Calculated properties

- CuAu-ordered InAlAs$_2$ [No. 115]: DFT (r2SCAN) E$_f$ -0.49 eV/atom
- triclinic beryllium chromium fluoride Be$_2$CrF$_6$ [No. 2]: DFT (r2SCAN) E$_f$ -3.21 eV/atom
- orthorhombic radium mercury arsenide Ra$_2$HgAs$_2$ [No. 72]: r²SCAN+rVV10 E$_f$ -0.93 eV/atom
- orthorhombic nickel fluoride Ni$_2$F$_5$ [No. 20]: r²SCAN+U E$_f$ -2.02 eV/atom